Computed values

An interstitial ruthenium atom in GaAl₃P₄ (space group P4̄3m, no. 215) (alloy with ordered site occupancies) was studied in r2SCAN meta-GGA, where its Bader charge of the Ru atom in charge state +2 equals -0.11 e, its Bader charge of the Ru atom in charge state +1 equals -0.26 e, its Bader charge of the Ru atom in charge state 0 equals -0.42 e and its Bader charge of the Ru atom in charge state -2 equals -1.06 e.